Ta3Al2C3Si2 (R3m) (-0.75% biaxial strain in the (10-10) plane) was studied in SevenNet-0 (machine-learned potential), where its energy relative to the unstrained structure equals 1.082 meV/atom and its average in-plane normal stress (+ tensile, − compressive) equals -1.805 GPa.
Within MACE-MPA-0 (machine-learned potential), scheelite-type SrMoO4 (I41/a) (+4.5% shear strain between [001] and [110]) is found to have an energy relative to the unstrained structure of 2.876 meV/atom and a shear stress τ of 1.327 GPa.
Within PET-OMAD-S (machine-learned potential), Pt2GeSi (Pmc21) (+3% shear strain between [100] and [001]) is found to have an energy relative to the unstrained structure of 2.096 meV/atom and a shear stress τ of 1.450 GPa.
Zn5SSe3Te (Imm2) (+0.8% biaxial strain in the (001) plane) was studied in Stillinger-Weber (force field), where its energy relative to the unstrained structure equals 1.053 meV/atom and its average in-plane normal stress (+ tensile, − compressive) equals 0.908 GPa.
Within DFT-PBE, stannite Cu2HgSiTe4 (I-42m) (+1.5% uniaxial strain along [110]) is found to have an energy relative to the unstrained structure of 0.954 meV/atom.
Within Stillinger-Weber (force field), CdZnS2 (P-4m2) (+0.5% biaxial strain in the (110) plane) is found to have an energy relative to the unstrained structure of 0.360 meV/atom and an average in-plane normal stress (+ tensile, − compressive) of 0.524 GPa.
Within PET-OMAD-S (machine-learned potential), Hf2ZrTiO8 (P-4m2) (+0.8% biaxial strain in the (001) plane) is found to have an energy relative to the unstrained structure of 1.473 meV/atom and an average in-plane normal stress (+ tensile, − compressive) of 2.221 GPa.
Within PET-OMat-S (machine-learned potential), Ni3CuAl4 (P4/mmm) (+3% uniaxial strain along [001], other dimensions held) is found to have an energy relative to the unstrained structure of 5.978 meV/atom and a stress along the uniaxial loading direction (positive for tension) of 4.969 GPa.
ThB12 (Fm-3m) (+2.4% biaxial strain in the (111) plane) was studied in CHGNet 0.3.0 (machine-learned potential), where its energy relative to the unstrained structure equals 7.906 meV/atom and its average in-plane normal stress (+ tensile, − compressive) equals 6.449 GPa.
Within PET-OMat-S (machine-learned potential), Ru3Pt (Pmm2) (+0.8% uniaxial strain along [010]) is found to have an energy relative to the unstrained structure of 1.095 meV/atom and a stress along the uniaxial loading direction (positive for tension) of 3.154 GPa.
An atomically thin sheet of C (+2% uniaxial strain in its plane, at right angles to a shortest lattice vector) was studied in LCBOP (force field), where its energy relative to the unstrained structure equals 9.882 meV/atom and its uniaxial stress (tension positive) equals 5.959 N/m.
SnMoS4 (P-6m2) (-0.75% biaxial strain in the (0001) plane) was studied in PET-MAD-S 1.6+D3(BJ) (machine-learned potential), where its energy relative to the unstrained structure equals 1.770 meV/atom and its average in-plane normal stress (+ tensile, − compressive) equals -1.904 GPa.
orthorhombic Ca2Si (-2% uniaxial strain along [010]) was studied in SevenNet-0+D3(BJ) (machine-learned potential), where its energy relative to the unstrained structure equals 1.091 meV/atom and its stress along the uniaxial loading direction (positive for tension) equals -0.739 GPa.
In4Al2P3Sb3 (Cm) (+1.5% biaxial strain in the (001) plane) was studied in DFT-PBEsol, where its energy relative to the unstrained structure equals 4.197 meV/atom and its average in-plane normal stress (+ tensile, − compressive) equals 1.588 GPa.
Within PET-OMat-S (machine-learned potential), Sc3Al2N5 (Immm) (+1% biaxial strain in the (001) plane, other dimensions held) is found to have an energy relative to the unstrained structure of 3.343 meV/atom and an average in-plane normal stress (+ tensile, − compressive) of 5.048 GPa.
Mg3Zn4O7 (Imm2) (+1.5% shear strain between [010] and [100]) was studied in MACE-MPA-0+D3(BJ) (machine-learned potential), where its energy relative to the unstrained structure equals 0.176 meV/atom and its shear stress τ equals 0.314 GPa.
Within DFT-r2SCAN, a sheet of Sn2S3Se (+3% uniaxial strain along a shortest lattice vector) is found to have an energy relative to the unstrained structure of 7.192 meV/atom and a uniaxial stress (tension positive) of 1.896 N/m.
Within DFT-PBEsol, MgZnSi2O6 (Cm) (+1% uniaxial strain along [010]) is found to have an energy relative to the unstrained structure of 0.888 meV/atom and a stress along the uniaxial loading direction (positive for tension) of 2.960 GPa.
Within PET-MAD-S 1.6 (machine-learned potential), alpha-LiFeO2-type LiInO2 (+3.6% biaxial strain in the (001) plane) is found to have an energy relative to the unstrained structure of 17.74 meV/atom and an average in-plane normal stress (+ tensile, − compressive) of 6.891 GPa.
GaNbS4 (P2/m) (-1.5% biaxial strain in the (100) plane, other dimensions held) was studied in PET-OMAD-S+D3(BJ) (machine-learned potential), where its energy relative to the unstrained structure equals 4.296 meV/atom and its average in-plane normal stress (+ tensile, − compressive) equals -2.630 GPa.
wurtzite GaP (+3% biaxial strain in the (0001) plane, other dimensions held) was studied in DFT-PBEsol, where its energy relative to the unstrained structure equals 22.47 meV/atom and its average in-plane normal stress (+ tensile, − compressive) equals 5.403 GPa.
Within PET-OMat-S (machine-learned potential), SnSi3Ge4 (Pmm2) (-1.5% biaxial strain in the (001) plane) is found to have an energy relative to the unstrained structure of 3.842 meV/atom and an average in-plane normal stress (+ tensile, − compressive) of -1.777 GPa.
β1-V2H (+3% biaxial strain in the (001) plane, other dimensions held) was studied in PET-MAD-S 1.6 (machine-learned potential), where its energy relative to the unstrained structure equals 21.05 meV/atom and its average in-plane normal stress (+ tensile, − compressive) equals 11.47 GPa.
Within EAM (force field), CoPt2Ni (Pmmm) (-3% biaxial strain in the (001) plane) is found to have an energy relative to the unstrained structure of 19.75 meV/atom and an average in-plane normal stress (+ tensile, − compressive) of -8.171 GPa.